At the r2SCAN meta-GGA level, AgOsCl6 in P4_2/m, no. 84 shows a minimum Os–Cl interatomic distance of 2.30 Å and a minimum Ag–Cl interatomic distance of 2.64 Å. According to r2SCAN+rVV10, Hg2TeI in Ima2, no. 46 has a mean interband ε″ (800–2500 nm) of 1.0.